First-principles data

At the r2SCAN+rVV10 level, the reaction Cu(hfac)* → Cu(hfac)(g) at the added Cu atom (originally bonded to 3 Cu) on Cu(111) with a single adatom (simulation cell with a 1.37 nm² cross-section parallel to the surface) (remark: not checked against measurements) shows an E_des(etch product) of 2.72 eV.
According to PBE0-D3(BJ)//ωB97X-D3(BJ), the gas-phase dissociative electron attachment e⁻ + PH2Me → PH2⁻ + CH3 (remark: not checked against measurements) has a minimum energy thermochemically required for the reaction at 0 K of 1.82 eV.
At the RPBE on r2SCAN geometries level, Mo_W in a-W₄N (average over sites) (remark: not checked against measurements; a learned potential made the glass) shows a substitution energy relative to bulk Mo and bulk W of -0.11 eV.
According to ωB97M-V//ωB97X-D3(BJ), the gas-phase dissociative ionization e⁻ + Ru(chd)(CO)2 → Ru(chd)(CO) + CO⁺ + 2 e⁻ (chd: 1,3-cyclohexadiene) (remark: not checked against measurements) has a minimum energy thermochemically required for the reaction at 0 K of 15.97 eV.